Computed values

| compound | space group | case | theory | remark | result |
|---|---|---|---|---|---|
| InI2Br | P1 | - | r²SCAN+rVV10 | - | rigidity modulus 8 GPa; tensile modulus 20 GPa |
| Ce3P2Te | P-3m1 | - | r2SCAN | - | rigidity modulus 42 GPa; tensile modulus 104 GPa |
| pyrochlore gadolinium hafnate | - | - | r²SCAN+rVV10 | with most of the surface rearranged | crystal elongation from the Wulff construction 1; flatness of the minimum-surface-energy crystal shape 1; Wulff-shape surface energy Σγ_hkl A_hkl/ΣA_hkl 1.54 J/m2; formation energy of a 5 nm nanoparticle -3.693 eV atom⁻¹; Wadell sphericity of the Wulff polyhedron 0.927 |
| LaMgPd | P-62m | - | r2SCAN | - | formation energy -0.7 eV atom⁻¹ |
| Hf2Cu2Ga3 | Cmcm | (112) surface | r2SCAN | - | ΔE_ads of undissociated NH3 at the r²SCAN level -1.46 eV |
| Sr16Ge15VO48 | Fm-3m | - | r²SCANh | the magnetic order is undecided | net magnetic moment μ 0.0 μ_B/atom |
| cadmium zinc selenide (CdZn3Se4) | Pmn2_1 | - | r²SCAN+rVV10 | - | density ρ 5.44 g/cm3; energy relative to competing phases 8 meV per atom; energy of cohesion 2.94 eV atom⁻¹ |
| niobium gallium carbide MAX phase | P6_3/mmc | neutral gallium monovacancy (V_Ga) | r2SCAN | - | net magnetic moment of the vacancy supercell relative to the pristine supercell 0.00 Bohr magnetons |
| sodium magnesium chloride (Na6MgCl8) | Fm-3m | - | r²SCAN+rVV10 | - | rigidity modulus 16 GPa; tensile modulus 40 GPa |
| BaInAlTe4 | I222 | - | the Wannier-Mott model (on r²SCAN's masses and permittivity) | by the Wannier-Mott model | calculated binding energy of the exciton associated with the optical gap 0.08 eV |
| YMgZn17 intermetallic | R3m | - | r²SCAN+rVV10 | - | density ρ 7.07 g/cm3; energy relative to competing phases 23 meV per atom; energy of cohesion 1.98 eV atom⁻¹; electronic DOS g(E_F) 0.22 per eV per atom |
| BeNi32N16 | I4/mmm | no spin | r2SCAN | - | atomic volume 9 A^3/atom |